Calculated properties

Formula	System	Theory	Remark	¹⁷O quadrupole coupling constant (C_Q) [MHz]	EFG asymmetry parameter η
InGaZnO4 (amorphous, low density, 5.24 g/cm³)	O atom (neighbours Ga at 1.90 Å (which has 4 O), Zn at 1.96 Å (4 O), Zn at 2.08 Å (3 O), In at 2.23 Å (5 O); 2.67 Å from the defect) at interstitial H (charge -1; as H on metal; nearest metals Zn at 1.6 Å, Zn at 1.7 Å, Ga at 3.0 Å, In at 3.1 Å and Zn at 3.1 Å)	LAK on r2SCAN geometries	such values missed their lab check; a learned potential made the glass; usually not the lowest form at this charge; includes a lasting rearrangement of the glass	2.33	0.66